{"formula": "Mg-Zr-Ag-In compound Mg5ZrAg4In2", "sg": "P4/mmm", "xc": "r²SCAN", "net magnetic moment μ [μB per atom]": 0.00}
{"formula": "NiSc4N3", "sg": "P63/mmc", "xc": "r²SCAN", "remark": "the magnetic order is undecided", "net magnetic moment μ [μB per atom]": 0.00}